Simulation summary

compound & symmetry & system & theory & remark & result \\
\hline
GaVHf (100) surface & P4/nmm, tetragonal & 7.4 Å thick film & LDA & - & N(E) within ~0.2 eV of E$_{F}$ 1.118 states/eV per atom \\
VRh2 & - & (100) film, about 10 Å thick, with Pt for the outermost Rh & GGA-PBEsol & - & mean nearest-neighbour (NN) spacing 2.480 Å; z$_{max}$ − z$_{min}$ of the atomic positions 9.578 Å; nearest-neighbour distance from a substitution site to the rest of the slab 2.604 Å \\
ZnAl2Se4 & I-42m & (101) surface, 14.6 Å film & r2SCAN+D4 & doubtful: it includes the strain energy of another functional's geometry & surface energy 0.7 J/m^2 \\
AlLuB$_{2}$O$_{6}$ & R$\bar{3}$, rhombohedral & Cl atom occupying an O lattice site (Cl$_{\mathrm{O}}$), 1 of 24 replaced & LDA & - & cell spin magnetic moment 1 μB; highest spin moment of any atom 0.289 μB \\
Zn$_{5}$SSe$_{2}$Te$_{2}$ & Cm, monoclinic & - & SOGGA & - & calculated band gap 0.9 eV \\
Ba3Fe2SnO9 & P-3m1 & - & r²SCAN & - & formation energy -2.3 eV per atom \\
Ni$_{2}$Pd$_{4}$Ge$_{2}$Si & Amm2, orthorhombic & Ir atom occupying a Pd lattice site (Ir$_{\mathrm{Pd}}$) (site 1 of 3), 1 of 16 replaced & r²SCAN & - & N(E) within ~0.4 eV of E$_{F}$ 0.300 states/eV per atom \\
ThSrBr$_{6}$ & - & I atom occupying a Br lattice site (I$_{\mathrm{Br}}$) (next to 2 Th) in a sheet, 1 of 24 replaced & HSE & - & substitution energy 0.6 eV \\
PdSrP (001) surface & P2$_{1}$3, cubic & 12.7 Å thick film & r2SCAN+SOC & doubtful: it includes the strain energy of another functional's geometry & surface energy 1.0 J/m^2 \\
Ag$_{3}$CuCs$_{4}$O$_{4}$ & Fmm2, orthorhombic & - & MACE-MPA-0 (machine-learned potential) & - & atomic volume 28 Å3/atom \\
Rh$_{2}$Cr & P$\bar{6}$2m, hexagonal & - & HSE & - & N(E) within ~0.2 eV of E$_{F}$ 0.811 states/eV per atom \\
Sn$_{3}$HfSe$_{8}$ & P$\bar{1}$, triclinic & P atom occupying a Se lattice site (P$_{\mathrm{Se}}$) (site 1 of 4), 1 of 16 replaced & LDA & doubtful: it includes the strain energy of another functional's geometry & substitution energy 1.9 eV \\
Ta6WMo & I4/mmm & (100) surface, 11.4 Å film & HSE & - & workfunction 4.9 eV \\
zinc-blende HgTe & - & Ni atom occupying a Hg lattice site (Ni$_{\mathrm{Hg}}$), 1 of 16 replaced & MACE-MPA-0 (machine-learned potential) & - & substitution energy 0.5 eV \\
cubic FeBaO$_{3}$ & Pm$\bar{3}$m, cubic & Co atom occupying a Fe lattice site (Co$_{\mathrm{Fe}}$), 1 of 7 replaced & GGA-PBEsol & - & substitution energy 1.3 eV \\
Zr$_{4}$BTe$_{4}$ (010) surface & C2/m, monoclinic & 5.6 Å thick film & HSEsol & - & calculated band gap 0.0 eV \\
FeCoScGe$_{2}$ & I$\bar{4}$m2, tetragonal & - & LDA & - & N(E) within ~0.2 eV of E$_{F}$ 0.617 states/eV per atom \\
Rh$_{2}$YAs$_{2}$ & P4/nmm, tetragonal & neutral Rh monovacancy (V$_{\mathrm{Rh}}$) (5-fold site), 30 atoms per supercell & r²SCAN & - & N(E) within ~0.4 eV of E$_{F}$ 0.511 states/eV per atom \\
ZnScMg$_{2}$ & I4/mmm, tetragonal & - & r2SCAN+D3(BJ) & - & calculated band gap 0.0 eV \\
TiHf$_{2}$C$_{2}$ (010) surface & C2/m, monoclinic & 9.2 Å thick film & HSE & doubtful: it includes the strain energy of another functional's geometry & surface energy 1.8 J/m^2 \\
Sn2O3 & - & sheet & HSE & - & calculated max. energy gap near E$_{F}$ 2.875 eV; calculated gap between the highest occupied and lowest unoccupied levels 2.875 eV \\
HgAg$_{2}$GeSe$_{2}$Te$_{2}$ (110) surface & Fmm2, orthorhombic & 9.2 Å thick film & LDA & - & calculated smallest valence-to-conduction band gap at the same k-point 0.980 eV \\
Cu$_{4}$TiMg & P4/mmm, tetragonal & neutral antisite Ti on the Mg sublattice (Ti$_{\mathrm{Mg}}$), 24 atoms per supercell & BLYP & - & N(E) within ~0.4 eV of E$_{F}$ 0.590 states/eV per atom; spin polarisation in the vicinity of the Fermi level 7.64 %; highest spin moment of any atom 0.391 μB \\
Ti$_{2}$PS$_{2}$ & R$\bar{3}$m, rhombohedral & 2D sheet, 2-layer slab & HSE06+D3(BJ) & doubtful & workfunction 5.6 eV \\